Calculated properties

MACE-MPA-0 (machine-learned potential) gives Ni3 O4 (space group Fd-3m) a V/N of 10 Å³ per atom.